Calculations on titanium on the niobium site (Ti_Nb) in LaNb₂Fe₉ [C2/m, No. 12] (1 in 6) with BEEF-vdW (remark: doubtful: it includes the strain energy of another functional's geometry) yield a ΔE_sub of -0.45 eV. With HSE06, we obtain for a HfTi₆Sn₄(101̄1) slab [R3̄m, No. 166] (4.8 Å film) a density of electronic states g(E) within roughly 0.2 eV on either side of the Fermi level of 0.363 states/eV per atom. Calculations on the (010) surface of FeIr5 [Cm] (8.1 Å film) with HSE12s yield a theoretical energy gap of 0.00 eV. Calculations on Hf₂ZrS₃Se₃ [R3, No. 146] with HSE12 yield a theoretical energy gap of 1.62 eV. With rev-vdW-DF2, we obtain for Ca₃Cu₂ [P4/mbm, No. 127] a density of electronic states g(E) within roughly 0.4 eV on either side of the Fermi level of 0.674 states/eV per atom. Calculations on an ordered MnAs₀.₅Sb₀.₅(112̄0) slab [P6̄m2, No. 187] (7.5 Å film) with LDA yield a workfunction of 4.76 eV. Calculations on MnFe₃Ni [R3m, No. 160] with MACE-MPA-0 (machine-learned potential) yield a mean atomic volume of 11.2 Å3/atom. With HSE12+SOC, we obtain for a WMo₂Si₆(001) slab [Fmmm, No. 69] (6.8 Å film) a theoretical energy gap of 0.00 eV. With mBEEF, we obtain for a (100) thin film of SrPdAl₃ (about 13 Å thick, with Sn for the outermost Al) a density of electronic states g(E) within roughly 0.2 eV on either side of the Fermi level of 0.461 states/eV per atom. Calculations on ordered Ge₁.₅Si₁.₅C₄ [R3m, No. 160] with PBEsol yield a C13 of 60.53 GPa, a C33 of 533.8 GPa, a C44 of 148.0 GPa, a Poisson's ratio ν_H in the Hill approximation of 0.191 and a theoretical Vickers hardness (H_v, empirical model) of 24.86 GPa. Calculations on a neutral arsenic vacancy defect (Vac_As) (site 8 of 8) in ordered Ga₀.₃₇₅Al₀.₆₂₅As [Pm, No. 6] (32-atom cell) with HSE06 (remark: doubtful: the k-points may have missed a band edge, or a crossing of bands) yield a theoretical largest spacing between adjacent energy levels near the Fermi level of 0.855 eV. With TM, we obtain for a Hf₂N₂Se(100) slab [Immm, No. 71] (12.4 Å film) (remark: doubtful: it includes the strain energy of another functional's geometry) a surface energy γ of 1.85 J/m^2. With PBEsol, we obtain for In₂AlP₃ [Cm, No. 8] an enthalpy of formation of -0.33 eV/atom. With PET-OMat-S (machine-learned potential), we obtain for neutral antisite scandium on the iron sublattice (Sc_Fe) in Sc₂Fe₃Ir [R3̄m, No. 166] (24-atom cell, from the pure elements) an E_form of 1.03 eV. With r2SCAN+SOC, we obtain for La₄Pd₄Zn₃Sn [Pm, No. 6] a density of electronic states g(E) within roughly 0.4 eV on either side of the Fermi level of 0.526 states/eV per atom. With MACE-MPA-0 (machine-learned potential), we obtain for a CaPd₄Bi₂(100) slab [P4₂/mnm, No. 136] (4.0 Å film) a surface energy γ of 0.87 J/m^2.